DFT results

Formula, Symmetry, System, Functional, "net atomic charge of Pb from Bader analysis, defect charge state +2 [e]", "net atomic charge of Pb from Bader analysis, defect charge state +1 [e]", "net atomic charge of Pb from Bader analysis, defect charge state 0 [e]"
MgAl2O4 spinel, Fd-3m, Pb on Mg's site, DFT (r2SCAN), 2.12, 1.70, 1.37